| Crystal | Symmetry | System | Theory | Remark | Result |
|---|---|---|---|---|---|
| amorphous Si₃N₄ slab terminated by NH₂ (4.3 nm⁻²) and NH (4.3 nm⁻²) | - | F atom (in a molecule with no bond to the surface; bonded to C; one of 6 alike) of intact adsorbed hexafluoroacetylacetone (enol), θ = 0.86 nm⁻² | r2SCAN ΔSCF on r2SCAN+rVV10 geometries | its lab check passed, but had no case like this; one small patch, and a learned potential made the glass; the surface is metastable, as it has a lower form; at best metastable, as a reacted form is lower; less sure, as electrons probably drifted into a level that the hole pulls down | EB(F 1s) (adsorbate-free surface E_vac = 0, calibrated to one experimental line) 692.89 eV |
| In-Ga-Zn oxide (amorphous, 5:1:6 metal atomic ratio) | - | Zn atom (with a share of the trapped electrons; neighbours O at 1.95, 1.97 and 2.12 Å; nearest metal Zn at 2.60 Å; 1.74 Å from the defect) at an O vacancy (charge 0; the missing O was bonded to 4 Zn; nearest metals Zn at 1.5 Å, Zn at 1.6 Å, Zn at 1.7 Å, Zn at 2.9 Å and Zn at 3.2 Å) | HSE06 ΔSCF on r2SCAN geometries | not checked against measurements; a learned potential made the glass | ΔEB(Zn 2p) with respect to the pristine-film Zn average -0.31 eV |
| gas-phase dissociative electron attachment e⁻ + Co(CO)2(NO)(thf) → Co(CO)(NO)(thf)⁻ (as loosely held pieces) + CO | - | thf: tetrahydrofuran | PBE0-D3(BJ)//ωB97X-D3(BJ) | not checked against measurements | thermodynamic threshold energy at 0 K 0.35 eV |
| a-In-Ga-O (cation ratio In:Ga = 1:5) | - | O atom (bonded to 1 In and 2 Ga; 2.98 Å from the defect) at an O vacancy holding two H (charge 0; as two H on metals; the missing O was bonded to 1 In and 2 Ga; nearest metals Ga at 2.0 Å, In at 2.0 Å, Ga at 2.4 Å, Ga at 3.0 Å and Ga at 3.2 Å) | HSE06 on r2SCAN geometries | such values missed their lab check; a learned potential made the glass | ¹⁷O quadrupole coupling C_Q (eQV_zz/h) 5.31 MHz |
| a-Ga-Zn-O (cation ratio Ga:Zn = 1:1) | - | Zn atom (bonded to 3 O; to 4 O without the defect; 1.78 Å from the defect) at an O vacancy (charge 0; the missing O was bonded to 1 Ga and 3 Zn; nearest metals Zn at 1.6 Å, Ga at 1.6 Å, Zn at 1.8 Å, Ga at 3.0 Å and Zn at 3.0 Å) | DFT-r2SCAN | such values missed their lab check; a learned potential made the glass | QCC C_Q for Zn-67 27.2 MHz; quadrupole asymmetry parameter η 0.20 |
| the gas-phase protolysis Al(NH2)F2 + NH3 → Al(NH2)2F + HF | - | - | r2SCAN-D4//ωB97X-D3(BJ) | - | reaction enthalpy ΔHr (298 K) 94.1 kJ mol⁻¹ |
| the aqueous cleavage of the Si-N bond of Si(OSiH3)2(NH2)-NHSiH3 (a cluster model of silicon oxynitride) by H2F3⁻ | - | 3 further explicit waters, etchant at 1 mol/L, associative path | r2SCAN-D4/SMD//B3LYP-D4 | this method missed its lab check; probably overstates the barrier, as another protonated group would leave first; ωB97M-V's Si-N barriers are far below those from measured etch rates | ΔG‡(25 °C, largest rise from reactants or any earlier minimum) 49.2 kJ mol⁻¹; log10 of the per-bond transition state theory rate in s⁻¹ at 25 °C in 1 M etchant 4.2 |
| NbC | Fm-3m | Ti migration by the vacancy mechanism, on Nb's site, paired with a vacancy of Nb | DFT-r2SCAN | - | QB(Ti, TS) from Bader charge analysis 1.69 e; μ(Ti) at the transition state 0 μB; relaxation volume at the saddle point 2.5 Å3; shortest Ti–C separation in the transition-state geometry 2.10 angstrom; shortest Ti–Nb separation in the transition-state geometry 2.63 angstrom |
| antipolar orthorhombic (Pbca) Hf0.5Zr0.5O2 with Zn on 3.12% of the cation sites and compensating vacancies on 1.56% of the O sites | - | clamped to the polar phase's (111) plane at +2% biaxial strain, in its own lowest orientation, one quasi-random Zr16Hf15ZnO63 cell | DFT-r2SCAN | not checked against measurements | smallest pseudocubic lattice constant 5.082 angstrom; intermediate pseudocubic lattice parameter 5.125 angstrom; max(apc, bpc, cpc) 5.301 angstrom |
| bilayer of α-In2Se3-type Ga2Te3 (fourfold side down) in AbBcA AcCbA stacking | - | site letters run upward through the stack, cations lowercase and anions uppercase | rev-vdW-DF2 | not checked against measurements; rough, as the gap is nearly or fully closed; a layer's own planes slip at some shifts, so it may keep its form only by symmetry | dipole potential step (upper vacuum relative to lower vacuum) -827.5 mV |
| amorphous In-Ga-Zn oxide (In:Ga:Zn = 2:3:1) | - | Ga atom (bonded to 4 O; 3.44 Å from the defect) at an O vacancy holding one H (charge -1; as H on metal; the missing O was bonded to 2 In and 2 Ga; nearest metals In at 1.6 Å, In at 2.1 Å, Ga at 2.2 Å, Ga at 2.3 Å and Zn at 3.4 Å) | DFT-r2SCAN | such values missed their lab check; a learned potential made the glass; metals trap two of the electrons, and in HSE06 such forms are almost never as stable as charge +1 | ⁷¹Ga QCC (C_Q) -19.6 MHz; quadrupole asymmetry parameter η 0.11 |
| the first transition state in the aqueous cleavage of the Si-N bond of Si(NH2)(OH)2-N(SiH3)2 (a cluster model of silicon nitride) by HF with H3PO4 | - | 3 further explicit waters, etchant at 1 mol/L, its parts already together, associative path; at this point: Si-F forms and H transfer | B3LYP-D4/C-PCM | - | distance between the central Si and the leaving N 1.708 angstrom; magnitude of the imaginary vibrational frequency 173 cm^-1; bond-forming Si–F distance 2.434 angstrom; angle between the incoming and leaving groups at the reaction center 84 deg |
| t-hafnia | - | Coᵢ | DFT-HSE06 | a lower state may be missing; this method missed its lab check on levels | emission linewidth at 300 K for hole capture by the +1 charge state 0.65 eV |
| monoclinic zirconium dioxide | - | Sc_Zr–Nb_Zr center, charge -1, spin 1/2, about C1 symmetry, nucleus: Nb with 7 O at 1.96 to 2.31 Å, part of the defect and with the most spin | r2SCAN on HSE06 geometries | transition-metal guests' couplings missed their lab check; much of the isotropic part may be the PAW potential's error; the PAW potential put a test molecule's isotropic part far off; the orbital term is left out, and may be large; in a test radical the isotropic part was over 25% off the all-electron value | A_iso(⁹³Nb) -261 MHz |
| cubic yttria | Ia3̄ | N_O–N_O center, charge state +2, total spin 1, approximate point group C2 | r2SCAN on HSE06 geometries | - | total spin population on the N atoms 1.69 electrons; total spin population on the O atoms 0.11 electrons; total spin population on the Y atoms 0.19 electrons |
| clean (110) surface of molybdenum | - | N atom (in C4H12N2Ti; bonded to 2 C and Ti) of the adsorbed product of the step Ti(NMe2)3* → Ti(NMe2)2* + NMe2* (earlier: Ti(NMe2)4 dissociates at its bond to NMe2), θ = 0.89 nm⁻² | r2SCAN ΔSCF on r2SCAN+rVV10 geometries | not checked against measurements; the product may have lower forms | initial-state part of the N 1s shift (relative to N bonded to 2 C and Ti in gaseous Ti(NMe2)4, after adding the adsorbate-free surface's work function) 1.59 eV |
| gas-phase protolysis WH(CH3O)Cp2 + CH3OH → W(CH3O)2Cp2 + H2 | - | - | transition-state theory with Eckart tunneling on PW6B95-D3(BJ)//ωB97X-D3(BJ) | the same calculation in ωB97M-V missed its lab check on rates | log10 rate constant (cm3 molecule-1 s-1, 100 °C, high-P limit) -43.5; log10 rate constant (cm3 molecule-1 s-1, 200 °C, high-P limit) -37.3; log10 rate constant (cm3 molecule-1 s-1, 300 °C, high-P limit) -33.2; log10 rate constant (cm3 molecule-1 s-1, 400 °C, high-P limit) -30.3 |
| Ru at the coincidence interface of Ir(111) with TiN(001) | - | one solute atom per 1.02 nm², matched at 16:11 surface cells, rotated by 4.3°, TiN strained by 3.6% and 0.3% | RPBE | the same calculation in r2SCAN missed its lab check; an idealized interface, with no sites tried inside the TiN | effect of solute on work of separation, per solute atom, Rice-Wang (positive = cohesion-enhancing, negative = embrittling), Ir-side fracture surface carrying the solute -0.09 eV |
| Sc- and H-doped o-ZrO₂ (Pca2₁), Sc on 3.12% of cation sites and H on 1.56% of anion sites | - | stress-free, Zr₃₁ScO₆₃H SQS supercell, one configuration | DFT (LDA) | not checked against measurements | polycrystalline bulk modulus in the Hill approximation 223 GPa; VRH shear modulus 108 GPa |
| AlN(0001) with 0.75 F per top-layer Al atom | - | C atom (bonded to O and 2 C; one of 2 alike) of intact adsorbed acetylacetone (enol), θ = 1.00 nm⁻² | r2SCAN ΔSCF on r2SCAN+rVV10 geometries | not checked against measurements; the slab has an unscreened polarization field; a bond of the surface opens; less sure, as electrons probably drifted into a level that the hole pulls down | core-electron binding-energy shift of C 1s relative to C bonded to O and 2 C in Hacac vapour, C–O 1.25 Å, C–C 1.43 to 1.50 Å 0.84 eV; final-state (screening) part of the C 1s shift (relative to C bonded to O and 2 C in gaseous Hacac, C-O 1.25 Å, C-C 1.43 to 1.50 Å) -1.28 eV |
| a free-standing (010) film of 6 cation layers cut from polar orthorhombic (Pca21) ZrO2 | - | polar axis c, 2×1 cell, bare, doped with 1 Ge for Zr per 54 Å² cell, dopants in the second cation layer | one-shot HSE06 on r2SCAN+rVV10 orbitals and geometries | not checked against measurements | ΔE_sol(Ge) (rutile GeO₂ in, monoclinic ZrO₂ out) -0.042 eV per Ge |
| hydroxylated hexagonal La₂O₃(0001) surface at a coverage of 10.0 OH nm⁻² | - | surface O atom (bonded to 5 La; 3.3 Å below the adsorbate-free surface's top heavy atom; one of 2 alike) beside reacted H2S (split into SH (on La) and H (on O)), θ = 0.83 nm⁻² | r2SCAN on r2SCAN+rVV10 geometries | one of several forms of this termination; the surface is metastable, as it has a lower form; other products may be lower | Bader charge on O in the ground state -1.40 e |
| an extra Zr atom in amorphous HfO2 | - | charge +3, Fermi level at mid-gap, mean over cells' lowest sites | PBEsol on r2SCAN geometries | not checked against measurements; a learned potential made the glass; charge or spin leaves the guest in some cells; this method may prefer other sites | solution energy referenced to bulk Zr -2.80 eV; solution energy relative to a free Zr atom -9.59 eV |
| H_i near the SiO₂/Al₀.₂₅Ga₀.₇₅N interface, both polar faces of Al₀.₂₅Ga₀.₇₅N | - | 0.0 Å into the amorphous SiO2 from interface 2, the N face, (000-1), of Al0.25Ga0.75N against SiO2, bonded to 1 O at charge +1, bonded to 1 N at charge -1 | DFT-HSE06 | one site in one model; the H stays a proton, with its electrons on the stack's own atoms; its depth differs with its charge; this method missed its lab check | Fermi level position above the Al₀.₂₅Ga₀.₇₅N VBM where the stable charge state changes between +1 and -1 3.11 eV; energy from the +1/-1 defect transition level up to the Al₀.₂₅Ga₀.₇₅N CBM 0.61 eV; ε(+1/-1) − E_VBM, a-SiO₂ 3.97 eV; CTL (+1/-1) depth below the a-SiO₂ CBM 3.50 eV |